Simulation summary

| Compound | Space group | Method | Result |
|---|---|---|---|
| TiVO4 | #26 | r²SCAN+U | largest site-resolved magnetic moment 0.79 Bohr magnetons; net magnetization 0.18 T; E(lowest non-FM order) − E(FM) 1 meV per magnetic atom |
| Li2MgSi | #216 | r2SCAN meta-GGA | density 1.71 g/cm3; cohesive energy per atom 2.65 eV/atom |